crystal	symmetry	theory	E_form [eV atom⁻¹]
RuScSn	#129	r2SCAN	-0.60
Ag2CuF4	#139	r²SCAN+U	-1.43
Mg3Sc	#123	r2SCAN	-0.03
CuGeScSe3	#63	r2SCAN	-0.83
AlScTiZn	#119	r2SCAN	-0.36
Bi2Ga2Rb	#139	r²SCAN+rVV10	-0.23
Ni2Sn2Y3	#71	r2SCAN	-0.62
Cu5Y4Zr	#123	r2SCAN	-0.19
AgBaRhSn2	#119	r2SCAN	-0.45
Li4PTe	#2	r2SCAN	-0.91
GeNiTm	#62	r2SCAN	-0.87
Tl3V2Cl7	Cmmm	r²SCAN+U+rVV10	-1.38
bismuth chromite	#14	r²SCAN+U	-1.83
Cr4GeSe8	#216	r2SCAN	-0.70
KLiPuS3	#63	r2SCAN	-1.72
Au2Ca8Mg	#12	r2SCAN	-0.34
NTi3Zr3	#227	r2SCAN	-0.53
Cl5FrPb2	#140	r²SCAN+rVV10	-1.69
La2RuGe2	C2/m	r2SCAN	-0.79
CuNiO4Rb2	#43	r²SCAN+U	-1.12
Br3ClCs2Mg	#71	r²SCAN+rVV10	-2.05
PbCl2-type barium bromide chloride	#62	r²SCAN+rVV10	-2.75
Cs5U2S4AtCl8	Immm	r²SCAN+rVV10	-1.98
YTiN2	R-3m	r2SCAN	-1.83
C2Cs2FeO6	#12	r²SCAN+U	-1.75
Rb3Ac2PuTe6	C2/m	r²SCAN+rVV10	-1.66
AgNp3O12Rb4	#229	r²SCAN+U	-2.48
FeMnSi2	#225	r2SCAN	-0.20
AuH4I3N	#2	r²SCAN+rVV10	-0.34
BaCu2	P6/mmm	r2SCAN	0.01
RaFeF6	C2/m	r²SCAN+U	-2.96
CaLiPt2Si2	#164	r2SCAN	-0.93